La4RuIr in Cmmm, (100) surface, 4.7 Å film by r2SCAN -> mean distance to the nearest neighbour 2.769 Å, distance between the film's outermost nuclei 3.538 Å, shortest distance between two atoms 2.750 Å
Ta2MoW2CrN6 in C2/m by PET-OMat-S (machine-learned potential) -> volume 10.1 Å³/atom